First-principles data

| crystal | space group | case | method | remark | result |
|---|---|---|---|---|---|
| cubic indium sesquioxide | - | substitutional boron on the indium site (B_In), C2-symmetric In site, neutral, B relaxed off the site, like an interstitial beside a vacancy, 1e20 defects/cm³, 300 K, relaxation-time approximation | HSE06 (partly with r2SCAN force constants) + T-matrix and Boltzmann transport | the same calculation in r2SCAN missed its lab check | cut-off frequency below which phonon modes account for 50% of the lattice heat conduction 1.2 THz; Λph at 50% cumulative κph 160 nm |
| hydroxylated wurtzite ZnO(0001), with 5.6 bridging OH per nm², after adsorbing 3.7 HCl per nm² | - | 1.08 nm² cell | r2SCAN+rVV10 | a rebuilt layer, which a real surface needn't reach; the polar slab has an unscreened field | mean Bader charge before modification of surface Zn bonded to 1 Cl of the added atoms 1.31 e; mean atoms-in-molecules (AIM) Bader charge after the modification for surface Zn having 1 added Cl in its coordination shell 1.27 e; initial mean bond distance to back-bonded O neighbours, intact bonds, for surface Zn that takes up 1 added Cl 1.984 Å; mean bond distance from surface Zn carrying 1 added Cl to its back-bonded O neighbours, intact bonds, after modification 1.990 Å |
| the reaction SiH2OH* → SiHOH* + H* on Mo(321) | - | - | RPBE//rev-vdW-DF2 | - | Ea from the adsorbed reactant 0.06 eV |
| fluorine–copper neutral-atom pair in isolation | - | most stable electronic state found, E = 0 for the dissociated atoms | scalar-relativistic CCSD(T) | not checked against measurements | energy relative to the separated atoms at R = 0.15 Å 8901.4 eV; energy relative to the separated atoms at R = 0.2 Å 5043.8 eV; energy relative to the separated atoms at R = 0.25 Å 3157.1 eV; energy relative to the separated atoms at R = 0.3 Å 2129.3 eV; energy relative to the separated atoms at R = 0.35 Å 1450.3 eV; energy relative to the separated atoms at R = 0.4 Å 988.9 eV |
| Si DB (Si_3 back-bonded) near SiO2/Si0.75Ge0.25(001), with Si0.75Ge0.25 strained to Si | - | 0.8 Å into the Si0.75Ge0.25 from interface 2, total charge 0, reaction: Si-H + HF → Si-F + H2 | r2SCAN + harmonic transition-state theory | one path at one site in one model; only H's modes are counted; no tunnelling; not checked against measurements | KIE (kH/kD) of the forward reaction at 125 °C 3.3; KIE (kH/kD) of the forward reaction at 400 °C 2.3; factor by which the reverse reaction is faster with hydrogen than with deuterium at 125 °C 2.2; factor by which the reverse reaction is faster with hydrogen than with deuterium at 400 °C 2.0 |
| hydroxylated α-Al2O3(0001), with 15.3 bridging OH per nm², after adsorbing 5.8 HCl per nm² | - | 1.37 nm² cell | RPBE//r2SCAN+rVV10 | - | ΔV_vac relative to the unmodified surface, referenced to the bulk-like potential in the slab interior 3.30 eV |
| Cl-substituted anatase TiO2(101), with 0.9 O/nm² of the initially bare surface replaced by 2 Cl per O | - | 1.16 nm^2 surface supercell | HSE06//r2SCAN+rVV10 | - | ΔV_vac relative to the unmodified surface, referenced to the bulk-like potential in the slab interior 0.49 eV |
| a free-standing (010) film of 6 cation layers cut from monoclinic (P21/c) ZrO2 | - | with 1 × (3 O replaced by 2 N) on each face per 27 Å² cell | one-shot HSE06 on r2SCAN+rVV10 orbitals and geometries | not checked against measurements; the k-mesh can miss a band edge | ionization energy averaged over both surfaces 7.75 eV; mean electron affinity of the two faces 3.94 eV; theoretical VBM–CBM gap (counting any surface states) 3.8 eV |
| Mo-substituted SnO2 (P42/mnm, 3.12% of the Sn sublattice, dopant concentration 8.6×10²⁰ cm⁻³) | - | neutral dopants on a regular lattice, r2SCAN cell of the dopant-free crystal, SOC off | LAK on r2SCAN geometries | not checked against measurements | theoretical mean energy of the second-lowest majority-spin impurity band in the gap (above the valence band edge) 2.14 eV; theoretical bottom of the second-lowest majority-spin impurity band in the gap (above the valence band edge) 2.13 eV; theoretical top of the second-lowest majority-spin impurity band in the gap (above the valence band edge) 2.15 eV; filling of the second-lowest majority-spin impurity band in the gap 98 %; share on Mo of the second-lowest majority-spin impurity band in the gap 71 %; proportion of the second-lowest in-gap impurity band localised on the neighbours of Mo (majority spin) 19 % |
| the gas-phase reaction PMe2(NHMe) → PMe2 + NHMe | - | - | PBE0-D3(BJ) | - | P-N internuclear distance to the outgoing ligand in the undissociated reactant 1.700 Å; total WMBO to the leaving ligand 0.95; relaxed force constant of the breaking bond 357 N/m; Bader fragment charge of the leaving ligand before dissociation -0.70 e; vertical bond dissociation energy, electronic energy only 325 kJ/mol |
| amorphous mixed oxide of indium, gallium and zinc in the atomic proportions 1:1:2 | - | In atom (neighbours O at 2.13, 2.22, 2.24, 2.42 and 2.43 Å; H at 1.88 Å; nearest metal Zn at 3.10 Å; 1.88 Å from the defect) at an O vacancy holding one H (charge 0; as H on metal; the missing O was bonded to 2 In and 2 Zn; nearest metals In at 1.9 Å, Zn at 2.0 Å, Zn at 2.2 Å, In at 2.7 Å and Zn at 3.5 Å) | LAK on r2SCAN geometries | not checked against measurements; a learned potential made the glass; the isotropic part lacks core polarization; this form is never the stable one in HSE06 | isotropic hyperfine constant A_iso of ¹¹⁵In 226 MHz; smallest-magnitude principal value of the ¹¹⁵In hyperfine tensor 217 MHz; second-strongest principal hyperfine coupling to the indium-115 nucleus 218 MHz; ¹¹⁵In A-tensor principal value (largest by absolute value) 243 MHz |
| amorphous indium gallium oxide with an atomic In:Ga ratio of 1:2 | - | O atom (bonded to 1 In and 2 Ga at 1.83 to 2.19 Å), defect-free, melt-quenched sample 2 | LAK on r2SCAN geometries | such values missed their lab check; a learned potential made the glass | C_Q(¹⁷O) -4.72 MHz |
| layer of adsorbed CN on Si-terminated HfSi(210) (lattice parameters b < c < a) | - | cell cross-section 1.07 nm^2 | rev-vdW-DF2 | not checked against measurements; at best metastable in rev-vdW-DF2; lies above a mixture of thinner and denser layers in rev-vdW-DF2 | coverage-dependent average formation energy per adsorbate, θ = 8.4 nm⁻², relative to CH4, NH3 and H2 in the gas phase 2.52 eV |
| Ga2O3 in the amorphous phase | - | hydroxyl's O at interstitial H (charge -1; with two electrons trapped on metals) | HSE06 on r2SCAN geometries | such values missed their lab check; a learned potential made the glass; most sites include a lasting rearrangement of the glass; most sites are probably less stable than at charge +1 | average magnitude of C_Q = e²qQ/h for ¹⁷O across 16 sites 6.36 MHz; minimum magnitude of the ¹⁷O quadrupolar coupling constant C_Q over 16 sites 3.87 MHz; 16-site maximum of the magnitude of C_Q = eQV_zz/h for O-17 7.54 MHz; ¹⁷O C_Q magnitude std. dev. (1σ, 16 sites) 0.98 MHz |
| α-quartz silicon dioxide | P3221 | substitutional carbon on the silicon site neighboring substitutional carbon on the oxygen site (C_Si–C_O), charge +1, C1 symmetry, local vibrational mode: the highest of 3 | HSE06 at r2SCAN's lattice | its lab check passed, but had no case like this | harmonic frequency ω 1559 cm^-1 |
| the gas-phase dissociative electron attachment e⁻ + NiCl2(cod) → NiCl2⁻ + cod | - | cod: 1,5-cyclooctadiene | B2GP-PLYP-D3(BJ)//ωB97X-D3(BJ) | not checked against measurements | thermochemical onset at 0 K -2.13 eV |